Calculated properties

formula  theory  remark  result
tin in copper at +0.7 GPa and 425 °C  PBEsol  positive pressure is hydrostatic tension  E_bind(sol–vac) 0.362 eV; barrier for the solute jump into a neighboring vacancy 0.412 eV
antimony in silver at −1.5 GPa and 425 °C  PBEsol  positive pressure is hydrostatic tension  E_bind(sol–vac) 0.231 eV; barrier for the solute jump into a neighboring vacancy 0.525 eV; effective attempt frequency 2.10 THz